With r²SCAN+rVV10, we obtain for the band of the symmetric Ir-C stretch of CH bonded to two C and Ir (mixed with the skeletal bend at CH bonded to two C and Ir; one mode per cell) at the reacting site after the step O-H* + Ir(EtCp)(cod) → O-Ir(cod)* + EtCpH (cod = 1,5-cyclooctadiene) on hydroxylated α-cristobalite SiO2(101) (single silanols, 4.9 OH/nm²) (1.6 nm² cell) (remark: the product may have lower forms) an average bond length for the stretching mode of 2.075 Å, a Cartesian interatomic force constant along the bond of 9.5 eV/Å² and a contrib. of named motion to band of 38 %.